With LAK ΔSCF on r2SCAN geometries, we obtain for an O atom (neighbours Ga at 1.85 Å (which has 5 O), In at 2.09 Å (6 O), In at 2.11 Å (5 O); 2.78 Å from the defect) at an O vacancy holding two H (charge 0; as two H on metals; the missing O was bonded to 2 In and 2 Zn; nearest metals Zn at 1.8 Å, Zn at 2.0 Å, In at 2.2 Å, Ga at 3.4 Å and Ga at 3.5 Å) in amorphous InGaZnO4 cooled from the melt at 270 K/ps (remark: not checked against measurements; a learned potential made the glass; includes a lasting rearrangement of the glass) an O 1s chemical shift in binding energy, referenced to the average of all O sites in the defect-free film of -0.79 eV.